DFT results

r²SCAN gives molybdenum incorporated on the germanium sublattice in rutile GeO₂ in #136 (1 out of 8) (remark: doubtful: two programs disagree under PBEsol) a highest spin moment of any atom of 1.206 μB.
r²SCAN gives gallium incorporated on the calcium sublattice in tetragonal Ca₂O₇Ru₂ in #141 (1 out of 8) a ΔE_sub of 1.34 eV.
PBEsol gives CaSnZnCdO4 in Pm a conduction-band effective mass of 0.40 m₀.
r²SCAN predicts that monoclinic Ag₂AuPt(010) surface in #12 (5.6 Å thick) has a mean nearest-neighbour (NN) spacing of 2.738 Å, a z_max − z_min of the slab's atomic positions of 4.328 Å and a shortest interatomic distance of 2.676 Å.
PBEsol gives tetragonal CoHf₂N₂(001) surface in #139 (11.6 Å thick) a surface energy of 1.68 J/m^2.
HSE06 gives neutral antisite niobium on the tin sublattice (site 1 of 2) in a sheet of NbS₈Sn₃ (36-atom simulation cell, with respect to the elemental phases) (remark: doubtful: it includes the strain energy of another functional's geometry) a formation energy E_f of -2.44 eV.
r2SCAN+SOC gives a neutral native sulfur interstitial in tetragonal SSiY₂ in #141 (32-atom simulation cell, with respect to the elemental phases) (remark: doubtful: it includes the strain energy of another functional's geometry) a formation energy E_f of 0.38 eV.
HSE06 predicts that a two-dimensional (2D) nanosheet of monoclinic MnSe₄Ti in #12 (2-layer slab) (remark: doubtful: this k-mesh is coarse for a metal) has a vacuum work function of 5.59 eV.
PET-OMat-S (machine-learned potential) predicts that a neutral Zr vacancy in MgZr2Al in P4/mmm (36-atom cell, from the pure elements) has a formation energy E_f of 2.06 eV.
PBEsol predicts that Sr2Ca4La in P3m1 (remark: without LO-TO splitting) has a top zone-centre optical mode of 143 cm^-1.
optB88-vdW gives neutral antisite platinum on the iridium sublattice in tetragonal Ir₂PtRh in #123 (supercell size: 32 atoms) a N(E) within ~0.4 eV of EF of 1.309 states/eV per atom.
HSE06 gives a neutral native scandium interstitial in hexagonal Ga₂NiSc₆ in #189 (27-atom simulation cell, with respect to the elemental phases) (remark: doubtful: it includes the strain energy of another functional's geometry) a formation energy E_f of 1.60 eV.